Calculations on rock-salt ScBi in Fm-3m with r²SCAN yield a density of 7.75 g/cm³, an energy above competing phases of 10 meV/atom and a states at Fermi level of 0.15 per eV per atom.
Calculations on CaGa2S4 in P21/c with HSE06 yield a calculated least direct gap of 3.54 eV, a density of 3.18 g/cm³ and an energy above competing phases of -35 meV/atom. In experiments on CaGa2S4 (orthorhombic, Fddd), the band gap is 4.2 eV.
Calculations on the (210) surface of SrGaP in Pnma with r²SCAN yield a surface energy of 0.7 J/m².
Calculations on NiPtF6 in R-3 with r²SCAN yield a formation energy of -1.8 eV per atom.
With r2SCAN+DMFT at 600 K with J = 1.4 eV and a fixed double counting, we obtain for MnNiSi2 in P21 (j: 1.4, double counting: fixed, bands: r2scan, kelvin: 600) a resistivity's change with a tenth of the assumed scattering rate of 0.00 % and a paramagnet's electronic thermal conductivity at 600 K by DMFT of 4.81 W/(m K).
Calculations on Ca2RhZn6 in R-3m with r²SCAN yield a formation energy of -0.3 eV per atom.
Calculations on Hf2AlSi2 in P4/mbm with r²SCAN yield a net magnetic moment of 0.0 μB per atom.
With r²SCAN, we obtain for KMg5Ga3 in Cmcm a shear modulus of 16 GPa and a Young's modulus of 42 GPa.
With strained cells' stresses (r2SCAN), we obtain for ZrSnO4 in Cmmm a longitudinal modulus, as AMSET was given it of 339 GPa.
Calculations on Ti3WN6 in Cmc21 with r²SCAN yield a density of 6.22 g/cm³, an energy above competing phases of 226 meV/atom and a cohesive energy of 6.18 eV/atom.
With AMSET without the carriers' screening of phonons (r2SCAN's bands fitted to HSE06's, with spin-orbit coupling), we obtain for InGa2Te3 in C2/m a mobility of electrons at 900 K by AMSET of 24 cm²/(V s), a peak power factor with electrons at 900 K by AMSET of 17.0 μW/(cm K²), a Seebeck coefficient with 10¹⁹ electrons per cm³ at 900 K by AMSET of -416 μV/K, a peak figure of merit with electrons at 900 K for an assumed lattice of 0.89, a mobility of electrons at 900 K by AMSET along the second-best axis of 17 cm²/(V s) and a rate at which polar phonons scatter electrons in the pure crystal at 900 K of 131.1 per ps.
With the Boltzmann equation for a metal (r2SCAN, scaled by Ziman's formula, with PBEsol's spin-orbit correction), we obtain for B20 RhSn a phonon-limited resistivity at 77 K by Ziman's formula in r2SCAN, with any correction for spin-orbit coupling of 8.87 μΩ cm.
With r²SCAN, we obtain for W2N in P63/mmc a net magnetic moment of 0.0 μB per atom.
Calculations on V2CAs in P63/mmc with r²SCAN yield a density of 6.66 g/cm³, an energy above competing phases of 14 meV/atom, a cohesive energy of 5.56 eV/atom and a states at Fermi level of 0.59 per eV per atom. Experiment gives V2CAs (P63/mmc) a density of 6.63 g/cm³ (theoretical density from lattice parameters).
Calculations on Pd5Ge2 in C2/c with r²SCAN yield a density of 10.46 g/cm³, an energy above competing phases of 49 meV/atom, a cohesive energy of 4.47 eV/atom and a states at Fermi level of 0.30 per eV per atom.
Calculations on NdGaO3 (NGO) in P63cm with HSE06, on the structure from r2SCAN, of the electrons alone, at long wavelengths yield a birefringence in HSE06 of 0.007 and a refractive index in HSE06 of 1.958.